crystal, symmetry, functional, result
Mg2ScCr3Se8, R-3m, DFT-r2SCAN, rms displacement along one axis at 0 K (Mg) 0.058 Å; rms displacement along one axis at 0 K (Sc) 0.049 Å; rms displacement along one axis at 0 K (Cr) 0.043 Å; rms displacement along one axis at 0 K (Se) 0.042 Å
Zn2InTaN4, Pmn2_1, DFT-r2SCAN, refractive indices for light polarised (along a) 2.483; refractive indices for light polarised (along b) 2.429; refractive indices for light polarised (along c) 2.527
PdRhSe4, P2/m, DFT-r2SCAN, plasma energy 3.7 eV; root mean square Fermi speed 0.65 ×10⁶ m/s; coupling weighted logarithmic mean phonon energy 13 meV; coupling weighted root mean square phonon energy 17 meV; lambda times mean square phonon energy 77 meV²; phonon energy below which half of lambda lies 14 meV
FeSi4P4, P1, DFT-r2SCAN, highest polar longitudinal frequency 531 cm-1